With DFT (r2SCAN), we obtain for tetragonal Rh2MoGa (P4/mmm, No. 123) a CIELAB lightness L* of 83, a colour parameter a* of -2, a b* value of 4 and a C*ab of 5.

Calculations on La2RhPdAu (P21/m) with DFT (r2SCAN) yield a CIELAB lightness L* of 75, a colour parameter a* of -2, a b* value of 2 and a C*ab of 3.

With DFT (r2SCAN), we obtain for tetragonal ordered Mg2.5Zn0.5Pd2 (P4/mmm, No. 123) a CIELAB lightness L* of 87, a colour parameter a* of 2, a b* value of 2 and a C*ab of 3.

Calculations on trigonal NaCu4S4 (P-3m1, No. 164) with DFT (r2SCAN) yield a CIELAB lightness L* of 50, a colour parameter a* of -5, a b* value of -12 and a C*ab of 13.

Calculations on tetragonal NiAuZn2 (I4/mmm, No. 139) with DFT (r2SCAN) yield a CIELAB lightness L* of 76, a colour parameter a* of 7, a b* value of -4 and a C*ab of 8.

With DFT (r2SCAN), we obtain for tetragonal Ru2FeSi (P4/mmm, No. 123) a CIELAB lightness L* of 79, a colour parameter a* of -3, a b* value of 4 and a C*ab of 5.

With DFT (r2SCAN), we obtain for orthorhombic SrAgGa2 (Cmcm, No. 63) a CIELAB lightness L* of 81, a colour parameter a* of 1, a b* value of 3 and a C*ab of 3.

Calculations on trigonal LaY2Se3 (P-3m1, No. 164) with r2SCAN+rVV10 yield a CIELAB lightness L* of 74, a colour parameter a* of 3, a b* value of 43 and a C*ab of 43.

With DFT (r2SCAN), we obtain for orthorhombic Ca2NiPdSn4 (Amm2, No. 38) a CIELAB lightness L* of 77, a colour parameter a* of 1, a b* value of 0.00 and a C*ab of 1.

With DFT (r2SCAN), we obtain for tetragonal Mg3RhIn4 (I4/mmm, No. 139) a CIELAB lightness L* of 86, a colour parameter a* of 0.00, a b* value of 2 and a C*ab of 2.

Calculations on La2MgGe2 (P4/mbm) with DFT (r2SCAN) yield a CIELAB lightness L* of 77, a colour parameter a* of -1, a b* value of 1 and a C*ab of 1.

Calculations on hexagonal Mo4InGaC2 (P-6m2, No. 187) with DFT (r2SCAN) yield a CIELAB lightness L* of 72, a colour parameter a* of 7, a b* value of -4 and a C*ab of 8.